Simulation summary

1. intermetallic TiAu4 in C2/m, no. 12: RPA@r2SCAN energy relative to the I4/m phase 58.53 meV atom⁻¹